| Compound | Symmetry | System | Method | Remark | Result |
|---|---|---|---|---|---|
| trigonal Mo2W2S7Se | P3m1 | - | GFN1-xTB (tight binding) | doubtful: it relaxed to a cell whose proportions differ from the given one's by over 8% | theoretical largest energy gap near the Fermi level 0.653 eV; theoretical gap between the highest occupied and lowest unoccupied levels 0.653 eV |
| tetragonal Al2CuNi | P4/mmm | (110) facet, 4.1 Å thick film | WC | - | E_vac − EF 4.8 eV |
| tetragonal IrRu | P4/mmm | (110) facet, 3.8 Å thick film | WC | doubtful: it includes the strain energy of another functional's geometry | surface formation energy 3.4 J m⁻² |
| rhombohedral InZnScO4 | R3m | neutral Zn-on-Sc antisite (Zn_Sc), 28 atoms per supercell, pure elements as reference | DFT (LDA) | doubtful: it includes the strain energy of another functional's geometry | E_f 6.7 eV |
| Cu3ZnPd2 | P-3m1 | - | DFT-PBEsol | - | mass density 10.13 g/cm^3; mean nearest-neighbour distance 2.539 Å; a-axis lattice constant 4.163 Å; c-axis lattice parameter 5.120 Å; Zn–neighbour distance averaged over the 8 closest atoms 2.549 Å; Pd–neighbour distance averaged over the 8 closest atoms 2.555 Å |
| trigonal InBAs2 | P3m1 | (11-20) facet, 7.5 Å thick film | MACE-MPA-0 (machine-learned potential) | - | surface formation energy 0.0 J m⁻² |
| trigonal ZrSc | P3m1 | - | DFT-PBE | - | a-axis lattice constant 3.269 Å; c-axis lattice parameter 25.73 Å |
| trigonal ordered InP0.5Sb0.5 | P3m1 | (11-20) facet, 8.7 Å thick film | DFT-PBEsol | - | surface formation energy 0.4 J m⁻² |
| monoclinic dicopper tin trisulfide | - | S-site P (P_S) (site 1 of 3), 16.7% P-doped | DFT-r2SCAN | - | a-axis lattice constant 6.637 Å; unit-cell parameter b 11.46 Å; c-axis lattice parameter 6.666 Å; mean dopant–neighbour distance over the 4 closest atoms 2.362 Å; ΔV_atom/V_atom -0.408 % |
| WMoS3Se | P3m1 | neutral S vacancy (site 2 of 6), 36-atom cell, from the pure elements | DFT (LDA) | doubtful: it includes the strain energy of another functional's geometry | E_f 3.8 eV |
| calcite-type indium orthoborate | R-3c | neutral B vacancy defect (Vac_B), supercell of 40 atoms | HSE06@PBE | - | theoretical gap between the highest occupied and lowest unoccupied levels 1.714 eV; total magnetic moment per cell 3 μB; maximum site-projected spin moment 0.545 μB |
| monoclinic Al5ScN6 | Cm | N-site C (C_N) (site 5 of 6), 1-in-18 replacement | RPBE | - | total magnetic moment per cell 1 μB; maximum site-projected spin moment 0.399 μB |